According to DFT-PBEsol, MoSi2C3 (P3m1, #156) (remark: without LO-TO splitting) has a highest phonon wavenumber at q = 0 (without LO–TO splitting) of 790 cm-1.